DFT results

## In5P2As3 in R3m
GFN1-xTB (tight binding) results
bulk elastic modulus: 59 GPa

## Ba2TaSnO6 in P4/mmm, no. 123
DFT-LDA results
remark: doubtful
electronic DOS in a window of about ±0.2 eV centered on the Fermi energy: 0.066 states/eV per atom